{"compound": "MgSn2F6", "space_group": "C2/c", "method": "r²SCAN", "calculated band gap [eV]": 4.33}
{"compound": "CuMn2InSe4", "space_group": "P42/nmc", "method": "GGA-PBE", "largest atomic magnetic moment [μ_B]": 3.67, "saturation magnetisation μ_0M_s [T]": 0.00, "energy gain of the FM state over the most stable alternative spin configuration [meV per magnetic atom]": -637}
{"compound": "Ir₂EuSi₂", "space_group": "I4/mmm, #139", "method": "GGA-PBE", "shear modulus μ [GPa]": 97, "Young's modulus of elasticity [GPa]": 236}
{"compound": "Mn₂NaHS₂", "space_group": "I4mm, #107", "method": "r²SCAN", "largest atomic magnetic moment [μ_B]": 3.63, "saturation magnetisation μ_0M_s [T]": 0.00, "energy gain of the FM state over the most stable alternative spin configuration [meV per magnetic atom]": -377}